DFT results

a-InGaZnO4 obtained at a quenching rate of 3 K ps⁻¹, O atom (bonded to 3 In; 3.21 Å from the defect) at interstitial H (charge -1; as H on metal; nearest metals Zn at 1.7 Å, Zn at 1.9 Å, In at 2.2 Å, Ga at 2.7 Å and Ga at 3.1 Å); LAK on r2SCAN geometries (remark: such values missed their lab check; a learned potential made the glass; usually not the lowest form at this charge; includes a lasting rearrangement of the glass); ¹⁷O NMR quadrupolar coupling parameter C_Q 4.00 MHz